Calculated properties

PBE0-D3(BJ) predicts that gaseous MnF3 has a shortest Mn-F bond length (center to ligand) of 1.718 Å, a longest Mn–F distance from central atom to ligand of 1.742 Å, a q(Mn) of the central atom, IAO of 1.76 e and a q(Mn) of the central atom from Bader analysis of 1.93 e.